Calculated properties

Cl at the O position in CaCu6O8 (space group Fm-3m) (1/32 substitution) was studied in PBEsol, where its substitution energy equals 1.57 eV.